{"compound": "In5GaAlAsSb6", "space_group": "Cm", "method": "DFT-r2SCAN", "Γ-point frequency of the computational cell's topmost phonon branch [cm^-1]": 307.3, "E_mix (ref. Ga6AlAsSb6 and In6AlAsSb6, both Imm2) [meV/atom]": 2.929}
{"compound": "Sc2NbVSi2", "space_group": "P-4m2", "method": "DFT-HSE06", "remark": "doubtful", "Γ-point frequency of the computational cell's topmost phonon branch [cm^-1]": 356.1, "highest spin magnetic moment among all atomic sites [μ_B]": 1.396, "E_mix (ref. ScNbSi and ScVSi, both P4/nmm) [meV/atom]": -23.75}
{"compound": "MoN", "space_group": "I4/mmm", "system": "at the lattice parameters of CrN", "method": "SevenNet-l3i5 (machine-learned potential)", "Γ-point frequency of the computational cell's topmost phonon branch [cm^-1]": 686.4}
{"compound": "ordered Si0.75Ge0.25O2", "space_group": "P1", "method": "MACE-MPA-0+D3(BJ) (machine-learned potential)", "Γ-point frequency of the computational cell's topmost phonon branch [cm^-1]": 1103}
{"compound": "Pb6S2TeSe3", "space_group": "Cm", "method": "DFT-r2SCAN", "Γ-point frequency of the computational cell's topmost phonon branch [cm^-1]": 196.4, "E_mix (ref. Pb3STe2 and Pb3SSe2, both P-3m1) [meV/atom]": 6.516}
{"compound": "Ti2N2O", "space_group": "Fmmm", "method": "r2SCAN+D3(BJ)-ATM", "Γ-point frequency of the computational cell's topmost phonon branch [cm^-1]": 880.5}
{"compound": "TaNbCo2Si2", "space_group": "P-4m2", "method": "SevenNet-0 (machine-learned potential)", "Γ-point frequency of the computational cell's topmost phonon branch [cm^-1]": 325.4, "E_mix (ref. NbCoSi and TaCoSi, both F-43m) [meV/atom]": -3.466}
{"compound": "Ba2CrNbS6", "space_group": "Fm-3m", "method": "DFT-r2SCAN", "remark": "not the ground state", "Γ-point frequency of the computational cell's topmost phonon branch [cm^-1]": 440.2, "highest spin magnetic moment among all atomic sites [μ_B]": 2.733}
{"compound": "LiH3S2", "space_group": "C2/m", "method": "PBEsol+D3", "Γ-point frequency of the computational cell's topmost phonon branch [cm^-1]": 2533}
{"compound": "AgGaTe2", "space_group": "I-42d", "method": "PET-OMAD-S (machine-learned potential)", "Γ-point frequency of the computational cell's topmost phonon branch [cm^-1]": 198.8}
{"compound": "IrPtO4", "space_group": "Cmmm", "method": "SevenNet-l3i5 (machine-learned potential)", "Γ-point frequency of the computational cell's topmost phonon branch [cm^-1]": 732.7}
{"compound": "Cu4SeO", "space_group": "P-43m", "method": "DFT-HSE06", "Γ-point frequency of the computational cell's topmost phonon branch [cm^-1]": 579.6}